DFT (r2SCAN) run on non-crystalline InGaZnO4 formed by cooling at 270 kelvin per picosecond, Ga atom (neighbours O at 1.83, 1.86, 1.86 and 1.88 Å; nearest metal Zn at 3.03 Å), pristine structure from quench run 2 (remark: not checked against measurements; a learned potential made the glass) finished: Ga 1s binding energy shift in the initial-state approximation, relative to the Ga mean in the pristine film = 0.21 eV
DFT (r2SCAN) run on In-Ga-Zn oxide (amorphous, 1:3:2 metal atomic ratio), Ga atom (bonded to 4 O; 3.82 Å from the defect) at an O vacancy (charge +2; the missing O was bonded to 1 In, 1 Ga and 1 Zn; nearest metals In at 2.2 Å, Ga at 2.5 Å, Zn at 2.7 Å, Zn at 3.0 Å and Ga at 3.8 Å) (remark: not checked against measurements; a learned potential made the glass; includes a lasting rearrangement of the glass; without the cell's charged background, about 0.2 eV higher per unit of positive charge; with the core hole its sign may differ) finished: Ga 1s binding energy shift in the initial-state approximation, relative to the Ga mean in the pristine film = -0.14 eV, initial-state contribution to the Ga 1s binding energy shift, referenced to the same atom with no defect present = 0.20 eV
DFT (r2SCAN) run on In-Ga-O in the amorphous phase (In:Ga at. ratio 2:1), Ga atom (bonded to 5 O; to 4 O without the defect; 2.37 Å from the defect) at interstitial H (charge +1; as a hydroxyl; nearest metals Ga at 2.4 Å, In at 2.4 Å, Ga at 2.6 Å, Ga at 2.6 Å and In at 2.8 Å) (remark: not checked against measurements; a learned potential made the glass; includes a lasting rearrangement of the glass; without the cell's charged background, about 0.2 eV higher per unit of positive charge; with the core hole its sign may differ) finished: Ga 1s binding energy shift in the initial-state approximation, relative to the Ga mean in the pristine film = 0.21 eV, initial-state contribution to the Ga 1s binding energy shift, referenced to the same atom with no defect present = -0.05 eV
DFT (r2SCAN) run on In-Ga-Zn oxide (amorphous, 2:2:1 metal atomic ratio), Ga atom (neighbours O at 1.82, 1.83, 1.85 and 1.96 Å; nearest metal Zn at 2.89 Å; 2.39 Å from the defect) at interstitial H (charge +1; as a hydroxyl; nearest metals Ga at 2.4 Å, Ga at 2.4 Å, In at 2.9 Å, In at 3.1 Å and Ga at 3.1 Å) (remark: not checked against measurements; a learned potential made the glass; without the cell's charged background, about 0.2 eV higher per unit of positive charge; with the core hole its sign may differ) finished: Ga 1s binding energy shift in the initial-state approximation, relative to the Ga mean in the pristine film = 0.09 eV, initial-state contribution to the Ga 1s binding energy shift, referenced to the same atom with no defect present = 0.53 eV